Simulation summary

formula & symmetry & method & maximum ρλ over the transport axes [×10⁻¹⁶ Ω m²] \\
\hline
Cu$_2$OSe & Cmcm & r2SCAN & 29.2 \\